Crystal & Symmetry & Case & Functional & Substitution energy [eV] \\
\hline
trigonal Mo₂Ta & P3̄m1 & manganese substituting for molybdenum (next to 2 Mo and 6 Ta), 1 of 24 replaced & PBEsol & 0.3 \\